{"formula": "NaYPo2", "sg": "R-3m", "xc": "LDA (VWN)", "orientationally averaged effective hole mass (harmonic average) [m0]": 0.207}